DFT results

Q: What does HSE06 on r2SCAN geometries give for Si on As's site at the As core of the 30° Shockley partial in GaAs (space group F-43m) (Burgers vector 1/6⟨112⟩, line along ⟨110⟩, glide plane (111), core structure: glide set, with its core atoms paired along the line, one defect per 16.0 Å of line) (remark: not checked against measurements)?
A: The lowest-formation-energy charge state in the dislocation core, EF at midgap is -1 e and the most stable charge state in the bulk with the Fermi level at mid-gap is -1 e.

Q: What does r2SCAN+rVV10 on r2SCAN geometries give for an extra Cu atom in amorphous LaAlO3 (Fermi level at mid-gap) (remark: not checked against measurements; a learned potential made the glass)?
A: The most stable charge state is 1 e.

Q: What does HSE06 on r2SCAN geometries give for beryllium on the indium sublattice at the In-core 30° Shockley partial dislocation in indium phosphide (space group F-43m) (Burgers vector 1/6⟨112⟩, line along ⟨110⟩, glide plane (111), core structure: glide set, with its core atoms paired along the line, one defect per 16.7 Å of line) (remark: not checked against measurements)?
A: The stable q (core site, EF 65% of the way from VBM to CBM) is 1 e and the most stable charge state in the bulk with the Fermi level 65% of the way up the gap is -1 e.

Task: estimate the DD-PBE0 on r2SCAN geometries result for one Mo atom inserted into an a-C:H network containing 36% hydrogen (EF − E_VBM = Eg/2) (remark: not checked against measurements; the glass is a bond-switching model; no lower charge was tried; an electronic state is unsure).
Answer: most stable charge state 0.00 e

Q: What does r2SCAN+rVV10 on r2SCAN geometries give for an extra Na atom in low-density amorphous SiO2 (EF − E_VBM = Eg/2) (remark: not checked against measurements; the glass is a bond-switching model)?
A: The most stable charge state is 1 e.

Q: What does r2SCAN+rVV10 on r2SCAN geometries give for an interstitial metal atom, Ca, in a-SiN:H with hydrogen concentration of 20 at.% (EF − E_VBM = Eg/2) (remark: not checked against measurements; the glass is a bond-switching model; no lower charge was tried; the guest binds to a flaw of the glass in some cells)?
A: The most stable charge state is 0.00 e.

Q: What does DFT (r2SCAN) give for sp²-bonded amorphous BN with a single La interstitial (EF − E_VBM = Eg/2) (remark: not checked against measurements; the glass is a bond-switching model)?
A: The most stable charge state is 1 e.

Q: What does PBEsol on r2SCAN geometries give for an extra Mo atom in amorphous HfSiO4 (Fermi level at mid-gap) (remark: not checked against measurements; a learned potential made the glass; a higher charge may be more stable)?
A: The most stable charge state is 3 e.

Task: estimate the HSE06 on r2SCAN geometries result for Si-site Ge impurity at the 90-degree Shockley partial dislocation in silicon (space group Fd-3m) (Burgers vector 1/6⟨112⟩, line along ⟨110⟩, glide plane (111), core structure: glide set, with the double-period reconstruction, one defect per 15.4 Å of line) (remark: not checked against measurements).
Answer: lowest-formation-energy charge state in the dislocation core, EF at midgap 0.00 e and most stable charge state in the bulk with the Fermi level at mid-gap 0.00 e

Q: What does DFT (r2SCAN) give for an added Na atom in a-Na2Si2O5 (EF − E_VBM = Eg/2) (remark: not checked against measurements; a learned potential made the glass)?
A: The most stable charge state is 1 e.

Q: What does PBEsol on r2SCAN geometries give for an interstitial Ru in OSG (SiCOH) (a quarter of bridging linkages CH2) (EF − E_VBM = Eg/2) (remark: not checked against measurements; the glass is a bond-switching model; this method may prefer other sites)?
A: The most stable charge state is 0.00 e.

Q: What does r2SCAN+rVV10 on r2SCAN geometries give for an added Mg atom in a-In2O3 (EF − E_VBM = Eg/2) (remark: not checked against measurements; a learned potential made the glass)?
A: The most stable charge state is 2 e.

Q: What does DD-PBE0 on r2SCAN geometries give for an extra Cu atom in hydrogenated amorphous silicon carbide (SiC:H) with 42% H (EF − E_VBM = Eg/2) (remark: not checked against measurements; the glass is a bond-switching model; no lower charge was tried)?
A: The most stable charge state is -1 e.

Q: What does HSE06 on r2SCAN geometries give for V on Si's site at the Si core of the basal 90° Shockley partial in SiC (space group P63mc) (4H polytype, Burgers vector 1/3⟨1-100⟩, line along ⟨11-20⟩, glide plane (0001), core structure: glide set, with the double-period reconstruction, one defect per 12.3 Å of line) (remark: not checked against measurements)?
A: The lowest-formation-energy charge state in the dislocation core, EF at midgap is 0.00 e, the most stable charge state in the bulk with the Fermi level at mid-gap is 0.00 e, the (+2/0) transition level above the bulk valence band maximum for the defect at the dislocation core is 0.88 eV, the (0/-1) transition level above the bulk valence band maximum for the defect at the dislocation core is 1.74 eV, the Fermi level above the bulk VBM at which the defect in the bulk changes between charge states +1 and 0 is 1.05 eV and the Fermi level above the bulk VBM at which the defect in the bulk changes between charge states 0 and -1 is 1.96 eV.

Task: estimate the HSE06 on r2SCAN geometries result for an extra Ca atom in amorphous InGaZnO4 (Fermi level at mid-gap) (remark: not checked against measurements; a learned potential made the glass).
Answer: most stable charge state 2 e

Task: estimate the DFT (r2SCAN) result for an added K atom in a-GeO2 (EF − E_VBM = Eg/2) (remark: not checked against measurements; a learned potential made the glass).
Answer: most stable charge state 1 e